DFT results

DFT (r2SCAN) run on CoAu5 (P4/mmm), (110)-oriented surface, 8.1 Å slab (remark: doubtful) finished: DOS spin polarization near EF = -30.17 %